{"compound": "BaAl2HfO6", "space_group": "R32", "system": "at 12 GPa", "method": "GGA-PBE", "unit cell dimension a [Å]": 5.292, "lattice parameter c [Å]": 12.93, "mass per unit volume [g cm⁻³]": 7.398, "average nearest-neighbor distance [Å]": 1.975, "smallest first-neighbour distance of barium [Å]": 2.475, "distance from Ba to its farthest first-shell neighbor [Å]": 2.817}
{"compound": "Ag2Cu3NiSn2", "space_group": "Pm", "method": "MACE-MPA-0 (machine-learned potential)", "G_VRH [GPa]": 24.36, "Young's modulus (Voigt–Reuss–Hill average) [GPa]": 67.24, "νH": 0.380, "speed of sound (longitudinal, polycrystalline) [km s⁻¹]": 3.696, "isotropic aggregate VS [km s⁻¹]": 1.625, "Debye temperature from elastic constants [K]": 217.7}
{"compound": "Hf2P", "space_group": "P-62m", "method": "MS2", "N(E) within ~0.2 eV of EF [states/eV per atom]": 0.635}
{"compound": "SnSi7", "space_group": "P-4m2", "system": "lattice fixed to that of GeSi7", "method": "HSE", "remark": "doubtful: the step to a band edge, which was taken from another method's bands, may not hold here", "calculated smallest direct gap [eV]": 0.854}
{"compound": "LuScAl2O6", "space_group": "I-42m", "method": "r²SCAN", "atomic volume [A^3/atom]": 9.6}
{"compound": "beta-platinic oxide", "space_group": "Pnnm", "system": "+2.4% biaxial strain parallel to (001), zero out-of-plane strain", "method": "r²SCAN", "strain energy [meV atom⁻¹]": 17.54, "⟨σ∥⟩ (tension positive) [GPa]": 10.74}
{"compound": "AgNi3In2", "space_group": "P-6m2", "method": "RPBE", "N(E) within ~0.2 eV of EF [states/eV per atom]": 0.624}
{"compound": "KRbO8I2", "space_group": "R-3m", "method": "MACE-MPA-0 (machine-learned potential)", "atomic volume [A^3/atom]": 23.9}